We ran LAK on r2SCAN geometries on an O atom (bonded to 1 In and 3 Zn; 3.53 Å from the defect) at an O vacancy (charge +2; the missing O was bonded to 2 In, 1 Ga and 1 Zn; nearest metals In at 2.0 Å, Zn at 2.1 Å, Ga at 2.3 Å, In at 2.8 Å and In at 2.8 Å) in a-InGaZnO4 model prepared by cooling at 3 K/ps (remark: such values missed their lab check; a learned potential made the glass; includes a lasting rearrangement of the glass) and found that its electric quadrupole coupling constant C_Q of the O-17 nucleus is -2.56 MHz.